Calculated properties

η-phase (Nb3Ni2Si); r2SCAN meta-GGA; modulus of rigidity (G) 64.7 GPa; elastic modulus (E) 175 GPa